First-principles data

We ran rev-vdW-DF2 on an ordered monolayer of the alcohol C10H5F17O (R-OH → RO* + ½ H2, R = 1H,1H,2H,2H-perfluorodecyl) on bare Ni(111) (3.21 molecules per nm², 1 per cell) (remark: this kind of calculation missed its lab check; such tilts were far too large) and found that its tilt of the tails from the surface normal is 44 degrees.
We ran PBEsol ΔSCF on r2SCAN+rVV10 geometries on an N atom (bonded to 2 H and N, and to Ti of the surface; one of 2 alike) of intact adsorbed N2H4 on hydroxylated anatase TiO₂ (001) facet with 4.7 singly coordinated OH groups per nm² (at a coverage of 0.78/nm²) (remark: the real surface's full reconstruction is left out) and found that its core-level N 1s binding energy (from the vacuum level of the adsorbate-free surface, calibrated to one measured line) is 406.57 eV.
We ran harmonic transition-state theory on r2SCAN+rVV10//rev-vdW-DF2 on the reaction SiI3CH3* → CH3* + SiI3* on Si-terminated HfSi(210) (axes b < c < a) (remark: the same calculation in rev-vdW-DF2 missed its lab check on barriers; it probably has a faster way to split; only an estimate, as no saddle converged) and found that its log10 of the reaction probability per collision from the gas (300 °C) is 0.0.
When interstitial H in amorphous In-Ga-Mg oxide (In:Ga:Mg = 1:1:1) (charge -1, as a hydroxyl whose O is bonded to Mg at 2.00 Å, In at 2.20 Å, with the next O 1.84 Å from H) is calculated with r2SCAN (remark: a learned potential made the glass; this method's wavenumbers just missed their lab check), the harmonic O-H stretch wavenumber is 3443 cm-1, the O-H bond length is 0.978 Å and the Bader charge of H is 0.60 e.
We ran ωB97M-V//ωB97X-D3(BJ) on gaseous SiF3(iPr-amd) (name: (N,N'-diisopropylacetamidinato)trifluorosilane) (remark: not checked against measurements) and found that its vertical ionization energy is 8.57 eV and its adiabatic ionization energy is 8.23 eV.
We ran PBE0-D3(BJ)//ωB97X-D3(BJ) on the gas-phase protolysis Ga(CH3)3 + (CH3)2NNH2 → Ga(CH3N(CH3)NH)(CH3)2 + CH4 (remark: the same calculation in ωB97M-V missed its lab check on activation energies) and found that its activation enthalpy at 298 K (from separated reactants, singlet path) is 45.8 kJ/mol.
We ran transition-state theory on RPBE with r2SCAN+rVV10's prefactor on Al/Al(111), single adatom at an A-type step with alternating Al and Sb edge atoms (remark: the same calculation in r2SCAN+rVV10 missed its lab check on barriers; the adatom is metastable, as it's lower once it enters or rearranges the surface; the added element's arrangement is assumed) and found that its rate per path of hopping along the step's foot (25 °C) is 1.3e+09 s⁻¹, its rate per path of hopping along the step's foot (100 °C) is 6.2e+09 s⁻¹, its rate per path of hopping along the step's foot (250 °C) is 3.8e+10 s⁻¹ and its rate per path of hopping along the step's foot (400 °C) is 1.1e+11 s⁻¹.
We ran r2SCAN on HSE06 geometries on a Lu-on-Hf substitution in monoclinic hafnium dioxide (charge +1, spin 1, about C1 symmetry, nucleus: O with 3 Hf at 2.05 to 2.15 Å, 2.66 Å from the atom with the most spin) (remark: a lower, rearranged state exists) and found that its net spin on the atom (in its Voronoi cell) is 0.076 electrons.